First-principles data

At the PBEsol ΔSCF on HSE06 geometries level, an Al atom (bonded to 4 O at 1.71 to 1.78 Å; 4.9 Å from the defect's centre; 0.9 Å into the amorphous Al2O3 from the interface) at an O vacancy with added H (charge +3; 2.1 Å into the amorphous InGaZnO4 from the interface) in a stack of a-Al₂O₃/a-InGaZnO₄ stack (remark: atoms' shifts narrowly missed their lab check; one small model of the interface; includes a wider rearrangement of the stack; an unsure alignment; atoms move off their sites; the passivant doesn't stay bonded at the defect; the frozen core made Al's shifts 12% off in test molecules) shows a ΔBE (Al 2p, same atom, with defect minus without) of 0.38 eV, an Al 2p binding-energy shift excluding final-state screening, vs. the same atom with no defect of 0.40 eV and a final-state term of ΔE_B(Al 2p) relative to the same atom in the defect-free model of -0.02 eV.
At the B3LYP-D4/C-PCM level, the aqueous cleavage of the Zn-O bond of Zn(OH)(H₂O)₂-OSn(OH)₃ (a cluster model of an oxide of In, Ga, Zn or Sn, such as IGZO or ITO) by oxalic acid (3 additional explicit water molecules, 1 M etchant, pathway in which the metal first binds the incoming group) (remark: this method missed its lab check; the metal has fewer neighbors than in many solids, so may react far more easily than its film; the metal may hold too few waters; ωB97M-V's barriers on metals are below measured ones; forms with a further bridge, which can be much lower, were left out) shows a free-energy increase ΔG at 25 °C between the two states identified by ωB97M-V as setting the barrier of 21.0 kJ mol⁻¹.
At the harmonic transition-state theory on r²SCAN+rVV10//rev-vdW-DF2 level, the surface step H₂O* + F* → HF* + OH* on the (100) face of rhodium (remark: the same calculation in rev-vdW-DF2 missed its lab check on barriers; no saddle was found on the path) shows a log10 of the reverse reaction rate per site in s⁻¹ at unit coverages and 300 °C of 13.1.
According to binary-encounter-Bethe (BEB) theory on G0W0 levels//ωB97X-D3(BJ), gaseous SiCl2(NMe2)2 (name: dichlorobis(dimethylamino)silane) (remark: this method missed its lab check) has a peak total electron-impact ionisation cross-section of 26.5 Å².